Calculated properties

[optB88-vdW] WMoN2 (space group P3m1), neutral Mo vacancy, under +1% of biaxial strain in the (0001) plane, 36-atom cell, from the pure elements (remark: doubtful: it includes the strain energy of another functional's geometry): ΔEf = -1.72 eV
[PET-OMat-S (machine-learned potential)] tetragonal CaBa3F4Cl4 (space group I4mm, #107), neutral Cl vacancy (13-fold site), 24-atom cell, μi = μi(pure element): ΔEf = 4.51 eV
[PBEsol] MgCu2 (space group Fd-3m), neutral Cu vacancy, 24-atom cell, Mg-rich (remark: doubtful: it includes the strain energy of another functional's geometry): ΔEf = 1.37 eV
[r2SCAN+D3(BJ)] ordered Sb2S1.5Te1.5, neutral Sb-on-S antisite defect (6-fold site) in a sheet, 20-atom cell, μi = μi(pure element) (remark: doubtful: it includes the strain energy of another functional's geometry): ΔEf = 1.46 eV